First-principles data

* YScBN3 (Imm2): HSE06 theoretical energy gap 1.79 eV